Simulation summary

* Ba₂Pd₄InSn (No. 164): r2SCAN E_f -0.71 eV atom⁻¹
* Rb2AgCl3 (Pnma): r2SCAN+rVV10 ΔE(VB1–VB2) 0.00 eV
* Rb₂SnSb (No. 57), Mössbauer hyperfine parameters of 121Sb: r2SCAN+rVV10 Sb isomer shift relative to InSb 0.20 mm/s, nuclear quadrupole coupling constant of antimony 13.05 mm/s, Sb-site V_zz -29.8 ×10²¹ V/m², asymmetry parameter η of the Sb EFG tensor 0.26
* BaHfRuO₆ (No. 149): r2SCAN Ba-site V_zz -6.38 ×10²¹ V/m², asymmetry parameter η of the Ba EFG tensor 0.30, magnitude of the Ba quadrupole coupling constant 36.4 MHz, highest ν_NQR(Ba) 18.5 MHz, Hf-site V_zz 13.1 ×10²¹ V/m², asymmetry parameter η of the Hf EFG tensor 0.11
* Na3LaP2 (P-3m1): r2SCAN electron effective mass for density of states calculations 3.0 m_e, 300 K effective density of conduction-band states N_C 1.3e+20 cm^-3, energy separation between the two lowest conduction bands 0.87 eV, hole mass 0.85 m_e, m_h* (DOS) 3.0 m_e, 300 K effective density of valence-band states N_V 1.3e+20 cm^-3
* Ti₄InSnN₂ (No. 187): r2SCAN product of resistivity and electron mean free path along the least favourable axis 29.2 ×10⁻¹⁶ Ω m²
* Ba₂Ti₃Ta₄O₁₈ (No. 14): r2SCAN E_f -3.30 eV atom⁻¹
* RbPTeSe3 (C2/m): r2SCAN+rVV10 volume per atom 29.1 Å^3/atom
* FeNiZn₂ (No. 123): r2SCAN Zn-site V_zz -2.47 ×10²¹ V/m², asymmetry parameter η of the Zn EFG tensor 0.00, magnitude of the Zn quadrupole coupling constant 7.28 MHz, highest ν_NQR(Zn) 2.18 MHz
* InSnSe₃ (No. 2): r2SCAN+rVV10 average atomic basin volume of indium from Bader analysis 18.1 Å³, average atomic basin volume of tin from Bader analysis 20.1 Å³, average atomic basin volume of selenium from Bader analysis 33.1 Å³
* BeFe2Br8 (P1): r2SCAN+U+rVV10 maximum local spin magnetic moment μ_spin within a sphere 3.84 Bohr magnetons
* EuZnGe (P63/mmc): r2SCAN average atomic basin volume of europium from Bader analysis 20.9 Å³, average atomic basin volume of zinc from Bader analysis 19.1 Å³, average atomic basin volume of germanium from Bader analysis 28.2 Å³
* VMoO₂ (No. 7): r2SCAN+U elastic constant C44 76.5 GPa, elastic constant C55 64.6 GPa, elastic constant C66 50.2 GPa, elastic constant C15 61.6 GPa, elastic constant C25 2.7 GPa, elastic constant C35 -5.7 GPa
* Rb₂TlVCl₆ (No. 11): r2SCAN+U+rVV10 volume per atom 29.5 Å^3/atom
* Sn₂GeS₄ (No. 8): r2SCAN+rVV10 5s orbital population per Sn atom (occupied states) 1.8, barycentre of the filled part of the Sn 5s band referenced to the valence band edge E_v -6.35 eV, 5p orbital population per Sn atom (occupied states) 1.7, 4s orbital population per Ge atom (occupied states) 1.2, barycentre of the filled part of the Ge 4s band referenced to the valence band edge E_v -11.43 eV, 4p orbital population per Ge atom (occupied states) 2.2
* MoCr₂C (No. 63): r2SCAN Mo-site V_zz -4.58 ×10²¹ V/m², asymmetry parameter η of the Mo EFG tensor 0.90, magnitude of the Mo quadrupole coupling constant 2.44 MHz, highest ν_NQR(Mo) 0.656 MHz, Cr-site V_zz -1.64 ×10²¹ V/m², asymmetry parameter η of the Cr EFG tensor 0.44
* La3ONS2 (C2/m): r2SCAN ΔE(VB1–VB2) 0.02 eV
* LiRa2AtO6 (Fm-3m): r2SCAN theoretical minimum direct energy gap 1.29 eV, theoretical electronic band gap E_g with SOC included 1.33 eV, theoretical spin-orbit-corrected direct band-gap energy 1.33 eV
* Sc6Ir5Cu (Cmmm): r2SCAN abs. cross section per particle volume (small sphere in water, 400–700 nm) 23 μm²/μm³, abs. cross section per particle volume (small sphere in water, 700–1350 nm) 4.5 μm²/μm³
* CsHoS2 (R-3m): r2SCAN+rVV10 rigidity modulus 29.9 GPa, tensile modulus 74.5 GPa, transverse contraction ratio 0.25, mass per unit volume 5.33 g/cm^3, bulk modulus 48.9 GPa, A^U 0.64
* PrCrTeO6 (P-31c): HSE06 (remark: 4f levels left out) theoretical minimum direct energy gap 4.56 eV, theoretical electronic band gap E_g with SOC included 4.44 eV
* Mg₃MoN₄ (No. 12): r2SCAN + SOC magnitude of the valence-band spin splitting 0.00 meV, valence-band spin-splitting strength α_v 0.00 eV Å, CB spin splitting 0.00 meV, spin-splitting parameter α of the conduction band 0.00 eV Å
* Ta2CoP (Amm2): r2SCAN net magnetization 0.00 μ_B/atom
* Ba₃VO₅ (No. 130): r2SCAN+U electron effective mass for density of states calculations 3.0 m_e, 300 K effective density of conduction-band states N_C 1.3e+20 cm^-3, gap to the next-higher conduction band in the same spin channel 0.00 eV, m_h* (DOS) 26 m_e, 300 K effective density of valence-band states N_V 3.4e+21 cm^-3, valence-band separation E_v1 − E_v2 within the VBM spin channel 0.00 eV